DFT-PBE gives TiZrLaNaO6 (P2/m, no. 10) (remark: doubtful: the cell and its end members may not have kept one structure) a NaLaTi2O6–NaLaZr2O6 mixing energy (Cmmm endmembers as reference) of 15.97 meV atom⁻¹.